With r2SCAN+rVV10, we obtain for tetragonal Zr$_2$Sr$_3$O$_7$ (I4/mmm, #139) an E$_f$ of -3.51 eV atom⁻¹.
Calculations on orthorhombic Sn$_2$RbF$_5$ (Fmm2, #42) with an independent-particle absorption spectrum (r2SCAN+rVV10, shifted to HSE06's gap) yield a photon energy at α = 1 × 10⁴ cm⁻¹ of 4.41 eV, an ion-clamped dielectric constant within the independent-particle approximation (IPA) of 3.24, a variation of the optical absorption onset with polarisation of 0.30 eV and a computed offset of the absorption edge above E$_g$ of 0.01 eV.
With a fit to the RPA's screening (on r2SCAN's bands), we obtain for bismoclite (BiOCl) a reciprocal screening length of 1.30 Å⁻¹.
Calculations on orthorhombic TaHgS$_2$ (Pbcm, #57) with r2SCAN+rVV10 yield a lowest plasma energy ħω_p over all polarisations of 1.00 eV, a fraction of incident solar radiation absorbed by a flat surface of 63 %, a −Re(ε)/Im(ε) at a wavelength of 633 nm of 0.00, a reflectivity at 633 nm of 29 %, a visible light transmission (VLT) at 10 nm film thickness of 64 % and a difference in reflectivity between polarization directions at a wavelength of 633 nm of 29 points.
Calculations on tetragonal AgKSb (P4/nmm, #129) with DFT-r2SCAN yield a total magnetic moment per atom of 0.00 μB per atom.
Calculations on monoclinic CaS$_2$C$_2$N$_2$ (C2/m, #12) with DFT-HSE06 yield a computed bandgap of 3.86 eV.
Calculations on cubic PbPd$_2$Dy (Fm$\bar{3}$m, #225) with DFT-r2SCAN yield an E$_f$ of -0.76 eV atom⁻¹.
With DFT-r2SCAN, we obtain for orthorhombic Na$_3$PO$_4$ (Pmn2$_1$, #31) an electronic contribution to the dielectric constant of 2.17, a lowest optical phonon frequency at Γ of 80 cm⁻¹, a wavenumber of the highest vibrational mode at the Brillouin zone center with TO–LO splitting of 1095 cm⁻¹ and a mean polar phonon frequency of 263 cm⁻¹.
Calculations on hexagonal Zn$_6$Rh$_4$Sr (P$\bar{6}$m2, #187) (wavelength: 633, thickness: 10) with DFT-PBEsol yield a lowest plasma energy ħω_p over all polarisations of 2.98 eV, a reflectivity at 633 nm of 65 %, a −Re(ε)/Im(ε) at a wavelength of 633 nm of 0.56, a color coordinate L* of 83, an a* (CIE 1976 L*a*b*) of 1 and a CIELAB b* of 6.
With phonons alone in PBEsol, at 300 K, we obtain for tetragonal Al$_2$OsTc (P4/nmm, #129) an electron MFP at 300 K of 7.2 nm.
Calculations on orthorhombic Zn$_2$SbBF$_4$ (P2$_1$2$_1$2$_1$, #19) with an independent-particle absorption spectrum (r2SCAN+rVV10, shifted to HSE06's gap) yield a birefringence Δn at 589 nm of 0.167, an index of refraction at 589 nm of 2.17 and a computed offset of the absorption edge above E$_g$ of 0.19 eV.
Calculations on trigonal LuLiSe$_2$ (P3m1, #156) with DFT-r2SCAN yield a ρ of 5.83 g cm⁻³, a decomposition energy ΔE$_d$ (compound minus competing phases) of 24 meV/atom and a cohesive energy (E$_{coh}$) of 4.62 eV atom⁻¹.
Calculations on monoclinic Al$_2$Ca$_3$As$_4$ (C2/c, #15) with r2SCAN, of the electrons alone, at long wavelengths yield an index of refraction of 2.907 and a refractive index anisotropy (Δn) of 0.149.
With r2SCAN+rVV10, we obtain for orthorhombic Ag$_5$PSe$_4$Cl$_2$ (Amm2, #38) a mean atomic volume of 23.0 Å³ per atom.
With DFT-r2SCAN, we obtain for trigonal Cs$_2$TeBr$_6$ (P$\bar{3}$m1, #164) an E$_f$ of -1.22 eV atom⁻¹.
With r2SCAN+rVV10, we obtain for Tl2PdSiS4 (I4/mcm) an electron effective mass of 0.35 m_e.
Calculations on LuAg4In (F-43m) with DFT-PBEsol yield an e-ph-limited resistivity at 300 K, minimised over current direction of 35.21 uOhm cm, an electrical resistivity anisotropy ratio (max/min) of 1.00, an electron-phonon resistivity at 77 K in the Ziman approximation of 7.86 uOhm cm, a phonon-limited temperature coefficient of resistivity α (300 K) of 0.34 % per K, a Drude relaxation time at 300 K of 25.7 fs and a PBEsol plasma energy of 2.33 eV.
Calculations on Ca2MgTeO6 (R-3) with DFT-r2SCAN yield a ρ of 4.65 g cm⁻³, a decomposition energy ΔE$_d$ (compound minus competing phases) of 21 meV/atom and a cohesive energy (E$_{coh}$) of 5.05 eV atom⁻¹.
With DFT-HSE06, we obtain for scheelite-type SmAsO$_4$ (remark: 4f levels left out) a computed smallest direct gap of 6.36 eV.
Calculations on tetragonal Co$_2$LaGe$_2$ (I4/mmm, #139) with DFT-PBEsol yield a total magnetic moment per atom of 0.00 μB per atom.
Calculations on Ca2BCN (Cm) with DFT-r2SCAN yield an E$_f$ of -0.80 eV atom⁻¹.
With PBEsol, with HSE06's band energies, we obtain for HfSeS (P3m1) (carriers: holes) an acoustic-phonon share of the inverse hole mobility 1/μ$_h$ (nearest 5%) of 0.0 % and a hole DOS effective mass from the HSE06 band structure of 0.49 m_e.
With DFT-r2SCAN, we obtain for LiPdAuZn (F-43m) a ρ of 11.00 g cm⁻³, a decomposition energy ΔE$_d$ (compound minus competing phases) of 61 meV/atom, a cohesive energy (E$_{coh}$) of 3.15 eV atom⁻¹ and a Fermi-level density of states of 0.31 per eV per atom.
With an optimally tuned hybrid with spin-orbit coupling, we obtain for rhombohedral In$_2$ICl (R$\bar{3}$m, #166) a computed bandgap of 1.57 eV.
Calculations on tetragonal BiBaBr (P4/nmm, #129) with DFT-r2SCAN yield an E$_f$ of -1.69 eV atom⁻¹.
With r2SCAN+rVV10, we obtain for rhombohedral AgSb$_6$PTe$_2$ (R$\bar{3}$m, #166) a ρ of 6.92 g cm⁻³, a decomposition energy ΔE$_d$ (compound minus competing phases) of 98 meV/atom, a cohesive energy (E$_{coh}$) of 2.78 eV atom⁻¹ and a Fermi-level density of states of 0.37 per eV per atom.
With DFT-r2SCAN, we obtain for tetragonal Ga$_4$In$_5$Cs$_3$ (I$\bar{4}$m2, #119) a ρ of 5.54 g cm⁻³, a decomposition energy ΔE$_d$ (compound minus competing phases) of 0 meV/atom and a cohesive energy (E$_{coh}$) of 2.37 eV atom⁻¹.
With r2SCAN+rVV10, we obtain for monoclinic KPH$_2$Se$_2$ (C2/c, #15) an ω$_{max}$(Γ) without LO-TO splitting of 2350 cm⁻¹, a dominant Raman peak position (120–400 cm⁻¹ window) of 382 cm⁻¹, a dS/dΩ of the strongest Raman line within 120–400 cm⁻¹ of 408.6 10⁻⁹ per cm and steradian, a differential Raman cross-section per unit volume summed over all non-LO lines between 120 and 400 cm⁻¹ of 1114.5 10⁻⁹ per cm and steradian and an area of the dominant Raman band in the 120–400 cm⁻¹ window normalised to the whole-spectrum area of 18 %.
With optB86b-vdW, we obtain for PbSb2Te4 (R-3m) a total magnetic moment per atom of 0.00 μB per atom.
Calculations on Th2RuPdBi2 (P-4m2) with DFT-HSE06 yield a computed smallest direct gap of 0.87 eV.
With DFT-r2SCAN, we obtain for triclinic Zr$_3$Sc$_2$O$_9$ (P$\bar{1}$, #2) a mean atomic volume of 11.6 Å³ per atom.
With r2SCAN+rVV10, we obtain for trigonal ThBrCl (P3m1, #156) a mean atomic volume of 27.6 Å³ per atom.